First-principles data

hybrid DFT (HSE06) gives GaAl<sub>3</sub>AsSb<sub>3</sub> (space group #156) (-1.2% [0001] uniaxial strain) a volume of 27.5 Å³/atom. DSH gives KSbTe<sub>2</sub> (space group #15) a theoretical band gap of 1.71 eV. TM predicts that Cd<sub>3</sub>Hg<sub>2</sub>S<sub>4</sub>Te (space group #160) (remark: doubtful: it includes the strain energy of another functional's geometry) has an energy of formation of -0.36 eV/atom. DFT (PBEsol) predicts that B<sub>4</sub>N<sub>3</sub>P (space group #8) has a hole mass (harmonic mean over directions) of 0.309 m_e, a shear modulus (Hill average) of 266.0 GPa, a Young's modulus (Hill average) of 610.8 GPa, a Poisson's ratio (Hill average) of 0.148 and a Vickers hardness (empirical estimate) of 40.16 GPa. hybrid DFT (HSE06) gives TiMo<sub>5</sub> (space group #123) a density of states within about 0.2 eV of the Fermi level of 0.393 states/eV per atom. evGW@r2SCAN gives Mg<sub>4</sub>Te<sub>3</sub>Se (space group #186) a theoretical band gap of 3.87 eV. DFT (PBEsol) gives Fe7Al2 (space group P-3m1) (at 9 GPa) a density of states within about 0.2 eV of the Fermi level of 0.943 states/eV per atom, a spin polarisation near the Fermi level of -5.05 % and a largest spin moment on one atom of 2.215 μB. hybrid DFT (HSE06) predicts that Ba<sub>2</sub>Mg<sub>3</sub>In (space group #166) has an energy of formation of -0.23 eV/atom. DD-RSH-CAM gives InAlSb<sub>2</sub> (space group #115) (under biaxial strain of +1.6% in the (001) plane) (remark: doubtful: the k-mesh, or the interpolation on it, may be too coarse) a theoretical smallest direct gap of 0.913 eV. rVV10 gives CdAu<sub>2</sub>F<sub>8</sub> (space group #12) (remark: doubtful) a hole mass (harmonic mean over directions) of 3.134 m_e. DFT (PBEsol) gives antiperovskite Sr<sub>3</sub>SnO (space group #221) (-0.8% [001] uniaxial strain) an energy relative to the unstrained cell of 0.461 meV/atom and a uniaxial stress, positive in tension of -0.714 GPa. SevenNet-l3i5 (machine-learned potential) predicts that YNi<sub>3</sub>Zn<sub>2</sub> (space group #191) has a volume of 14.8 Å³/atom. DFT (LDA) gives TiTaWCu (space group #216) a volume of 14.9 Å³/atom. mBJ predicts that Ba4CaTe5 (space group I4/mmm) (+1.6% biaxial strain in the (110) plane) has a theoretical smallest direct gap of 2.268 eV. hybrid DFT (HSE06) gives CsIF<sub>2</sub> (space group #194) a theoretical band gap of 3.88 eV. MACE-MPA-0 (machine-learned potential) gives MgAlIn<sub>2</sub> (space group #119) (under biaxial strain of -3% in the (001) plane) a volume of 22.3 Å³/atom. LDA (VWN) predicts that Ru<sub>2</sub>GaAl (space group #225) (using the Co<sub>2</sub>GaAl cell parameters) has a density of states within about 0.2 eV of the Fermi level of 0.659 states/eV per atom and a mean Fermi velocity of 5.964 10⁵ m/s. hybrid DFT (HSE06) predicts that cadmium aluminate (CdAl<sub>2</sub>O<sub>4</sub>) (space group #111) has a theoretical band gap of 4.10 eV. DFT (r2SCAN) gives Na<sub>3</sub>La<sub>3</sub>S<sub>3</sub>Te<sub>2</sub>Se (space group #8) a mean distance from the Na site to its 6 nearest neighbours of 3.129 Å. DFT (PBEsol) gives CdAgCu (space group #107) (remark: doubtful) a mean Fermi velocity of 12.44 10⁵ m/s. WC gives Rb<sub>2</sub>Mg<sub>2</sub>PSb (space group #99) a hole mass (harmonic mean over directions) of 0.534 m_e. DFT (r2SCAN) gives Nb<sub>8</sub>Al (space group #69) a density of states within about 0.2 eV of the Fermi level of 0.943 states/eV per atom. DFT (r2SCAN) gives BaPt<sub>4</sub>Zn (space group #216) a volume of 19.1 Å³/atom. r2SCAN+D3(BJ)-ATM predicts that CaGaAlSe<sub>2</sub>S<sub>2</sub> (space group #4) (+1.6% equibiaxial strain in (010), other strain components zero) has an energy relative to the unstrained cell of 4.944 meV/atom and a mean in-plane stress, positive in tension of 1.965 GPa. Stillinger-Weber (force field) predicts that CdHg2ZnS4 (space group Cm) (-0.5% uniaxial strain along [100]) (remark: without LO-TO splitting) has a top optical phonon of 425 cm-1. PET-OMat-S (machine-learned potential) predicts that Cu7AgO4 (space group C2/m) has a highest zone-centre vibration of the computed cell of 666.7 cm⁻¹. DFT (PBEsol) gives Zr2TiVN4 (space group I4/mmm) (on the lattice of Zr2TiNbN4) a density of states within about 0.2 eV of the Fermi level of 0.574 states/eV per atom, a spin polarisation near the Fermi level of 31.45 % and a largest spin moment on one atom of 1.289 μB. mBEEF predicts that Ruddlesden-Popper strontium orthotitanate (space group #139) (applied [100]–[001] shear of +3%) has a theoretical smallest direct gap of 2.611 eV. DFT (LDA) predicts that WReS<sub>3</sub>Te (space group #156) has a density of states within about 0.2 eV of the Fermi level of 0.384 states/eV per atom. DFT (LDA) gives PbZnSnTe<sub>3</sub> (space group #44) a volume of 28.2 Å³/atom. PET-OMat-S (machine-learned potential) predicts that Cd<sub>6</sub>S<sub>5</sub>Te (space group #156) has a lowest optical phonon at the zone centre (negative if imaginary) of 22.19 cm⁻¹, a mean lattice thermal conductivity at 300 K of 4.052 W/(m K), a lattice thermal conductivity across the c axis at 300 K of 4.513 W/(m K), a lattice thermal conductivity along the c axis at 300 K of 3.131 W/(m K) and a mean lattice thermal conductivity at 300 K with a single isotope of each element of 4.151 W/(m K). hybrid DFT (HSE06) gives SrCoIn<sub>2</sub> (space group #63) an energy of formation of 0.00 eV/atom.